DFT results

[r²SCAN] hexagonal Cr3 Se3 Te1 (space group P63/m): calculated band gap Eg = 0.00 eV